First-principles data

We ran r2SCAN+rVV10 on the etch step (*Ge)2(*GeH)Ge(SH) + HF(g) + H2O(g) → (*Ge)(*GeH)GeF(SH) + *GeH + H2O(g) (HF breaking the Ge-Ge back bond, with H2O as the proton's relay) on SH/H-terminated Ge(100)-(2×1), one SH and one H per dimer, with the SH groups all on one side of the row (at a site where one Ge atom starts bonded to S at 2.26, Ge at 2.45, Ge at 2.46, Ge at 2.50 Å, 1.28 nm² cell) and found that its length of the new Ge-F bond in the product is 1.77 Å and its length of the new Ge-H bond in the product is 1.53 Å.